Calculated properties

Compound; Symmetry; System; Functional; Remark; Result
Ruddlesden–Popper (RP) compound Ca5Sn4O13; -; relaxed to zero stress; DFT-LDA; not checked against measurements; energy of formation from 4 perovskite CaSnO3 plus 1 rock-salt CaO 154.9 meV per formula unit
silicon carbodiimide nitride (Si2CN4); Aea2, No. 41; substitutional Sn on the C site (SnC); r2SCAN meta-GGA; -; "unpaired-electron count n_unp at a net charge of +2 0.0; unpaired-electron count n_unp at a net charge of +1 1; unpaired-electron count n_unp at a net charge of 0 0.0; unpaired-electron count n_unp at a net charge of -1 1; unpaired-electron count n_unp at a net charge of -2 0.0; m_loc(Sn), q = -1, PAW-sphere projection 0.23 Bohr magnetons"
N2O* → NO* + N* on Mo(110) already carrying 1.8 × 10¹⁴ CH2CHCHCH2/cm²; -; slab area 1.12 × 10⁻¹⁴ cm² per cell; harmonic transition-state theory on optB88-vdW//rev-vdW-DF2; "the same calculation in rev-vdW-DF2 missed its lab check on clean surfaces' barriers; the layer rearranges into a lower form than its reference; the layer has a lower arrangement that the search missed; the layer rearranges into a higher form than its reference, and a lower one may exist"; 300 °C reverse rate constant per site at unit coverages, log10(k/s⁻¹) -10.5
reaction Ru(cyclo[CH2CHCHCHCHCH])* → Ru* + cyclo[CH2CHCHCHCHCH]* on Ru/Si-terminated CsCl-type RuSi(110) precovered with 14.4 Si per nm²; -; slab area 0.97 × 10⁻¹⁴ cm² per cell; r2SCAN+rVV10//rev-vdW-DF2; "the same calculation in rev-vdW-DF2 missed its lab check on clean surfaces' barriers; only an estimate, as no saddle converged"; "forward activation barrier from the adsorbed reactant 2.46 eV; Ea,rev (from separately adsorbed products) 2.42 eV; ΔEa,app (covered − clean), with gas-phase reference states -0.51 eV"